First-principles data

Task: estimate the r2SCAN+rVV10 result for an antipolar o-ZrO2 (201) film (Pbca, freestanding, 7 cation layers thick) (orientation given in the axes of a 10.1 × 5.3 × 5.1 Å cell, both faces clean) (remark: not checked against measurements).
Answer: tensile (+) or compressive (−) surface stress along the cell's 5.26 Å axis -1.04 N/m, surface stress τ transverse to the 5.26 Å unit-cell edge (τ > 0 tensile) 7.49 N/m and absolute shear surface stress along the 5.26 Å lattice vector 0.36 N/m